Simulation summary

amorphous InGaZnO4 with a low mass density of 5.24 g cm⁻³, In atom (bonded to 5 O at 2.05 to 2.18 Å), defect-free, quenched sample 7; r2SCAN with semicore states (remark: such values missed their lab check, which had only other elements; a learned potential made the glass); quadrupole coupling C_Q of ¹¹⁵In -202 MHz